| Crystal | Symmetry | System | Method | Remark | E_surf [J m⁻²] |
|---|---|---|---|---|---|
| BeGeN2 | Pna21 | (010) surface, 14.8 Å film | PBEsol | - | 2.09 |
| tetragonal ZnMoZrHf | #99 | (110) surface plane, 11.9 Å thick film | WC | doubtful: it includes the strain energy of another functional's geometry | 2.03 |
| tetragonal GaAg₈ | #139 | (100) surface plane, 8.5 Å thick film | PBEsol | - | 1.17 |
| β-silver cadmium iodide | #121 | (101) surface plane, 17.0 Å thick film | LDA | doubtful: it includes the strain energy of another functional's geometry | 0.16 |